Computed values

At the HSE level, a pair made of a vacant O site and a C substitutional on O in hafnium oxide (HfO2) (space group Pca21, No. 29) (charge +3, spin 1/2, on the O site with 3 Hf at a mean 2.10 Å and the O site with 4 Hf at a mean 2.18 Å, about C1 symmetry, nucleus: Hf with 7 O at 2.03 to 2.26 Å, 4.72 Å from the atom with the most spin) (remark: the electron may be partly the host's own; the isotropic part lacks core polarization) shows a ¹⁷⁷Hf A-tensor eigenvalue of smallest magnitude of 12.7 MHz, a ¹⁷⁷Hf A-tensor eigenvalue of intermediate magnitude of 12.9 MHz and a hafnium-177 hyperfine interaction tensor eigenvalue farthest from zero of 15.1 MHz.